Simulation summary

r2SCAN gives the (10-11) surface of NaCu4Sb2 in R-3m (ending in Cu over Sb) a surface energy of 0.7 J/m².
r2SCAN gives triclinic bismuth niobate (011) (O termination above O, O and Nb) a surface energy of 0.9 J/m².